| Formula | Case | Functional | Remark | ε(0/-2) − E_VBM (orthorhombic Hf0.5Zr0.5O2) [eV] |
|---|---|---|---|---|
| O interstitial defect in the vicinity of the orthorhombic Hf0.5Zr0.5O2(100)/a-SiO2 interface | 0.4 Å into the orthorhombic Hf0.5Zr0.5O2 from interface 1, bonded to 1 Hf + 2 O at charge +2, bonded to 1 Hf + 1 Si + 1 Zr at charge -2 | r2SCAN | one site in one model; the defect moves or rebonds away from this site; the same calculation in HSE06 missed its lab check | 1.25 |